Q: What does r2SCAN+U+rVV10 shifted to the HSE06 gap give for Rb2CdCrCl6 (I4/mmm)?
A: The calculated energy difference ΔE (absorption onset minus band gap) is 0.40 eV, the threshold energy for direct absorption of 10 per micrometer is 2.68 eV, the linear absorption coefficient (direct transitions, 589 nm) is 0.00 per μm and the maximum theoretical PV efficiency for a 0.5-micrometer-thick absorber (direct absorption only) is 12.0 %.